| Formula | Symmetry | Case | Method | Remark | Result |
|---|---|---|---|---|---|
| 2H-WSe2 | P63/mmc | La on W's site | r²SCAN+rVV10 with HSE06 band edges | further charges may be stable | unpaired-spin count for q = 0 1; unpaired-spin count for q = -1 2; unpaired-spin count for q = -2 1 |
| monoclinic HfO<sub>2</sub> | - | Al<sub>Hf</sub>–Sc<sub>Hf</sub> | HSE06 | the host may rearrange around Al_Hf–Sc_Hf(0) | transition level ε(0/2-) measured from the VBM 1.57 eV; transition level ε(0/2-) measured down from the CBM 4.12 eV |
| ordered GaSb<sub>0.75</sub>As<sub>0.25</sub> | I-42m | point defect C<sub>Sb</sub>, 4d site at (0, 0.5, 0.25) | r²SCAN+rVV10 with HSE06 band edges | - | transition level ε(0/-) measured from the VBM 0.02 eV; transition level ε(0/-) measured down from the CBM 0.85 eV |
| InGaZnO<sub>4</sub> | P2/m | N<sub>O</sub>–v<sub>Zn</sub>, modeled as an ordered alloy | HSE06 | N_O–v_Zn(+3) can rearrange into a lower defect; the host may rearrange around N_O–v_Zn(+3); N_O–v_Zn(+2) can rearrange into a lower defect; the host may rearrange around N_O–v_Zn(+2); N_O–v_Zn can rearrange into a lower defect | transition level ε(3+/2+) measured from the VBM 1.61 eV; transition level ε(3+/2+) measured down from the CBM 1.37 eV |
| CaPtP | Pmc21 | - | r²SCAN | - | d<sub>NN</sub>(Pt–P) 2.28 Å; d<sub>NN</sub>(Ca–P) 2.98 Å |
| Heusler Co2TiSn | Fm-3m | (110) surface, ending in Co2TiSn over Co2TiSn | r²SCAN | - | mean tensile surface stress (τ<sub>11</sub> + τ<sub>22</sub>)/2 2.7 N/m |
| BeSnF<sub>4</sub> | P2<sub>1</sub>/m | - | r²SCAN+rVV10 | - | monolayer E<sub>vac</sub> − E<sub>VBM</sub> 6.94 eV; 1L electron affinity 1.73 eV; out-of-plane distance between a layer's outermost nuclei 3.60 Å; centre-to-centre layer separation in the crystal 5.04 Å; shortest interlayer contact distance d<sub>min</sub> 2.82 Å |
| zinc-blende SiGe | F-43m | Ga on Si's site next to P on Si's site, an ordered alloy | r²SCAN | Ga_Si–P_Si(0) can rearrange into a lower defect | E<sub>rel</sub> (lowest found at r = 5.55 Å, q = 0, zero at the nearest pair) 0.09 eV |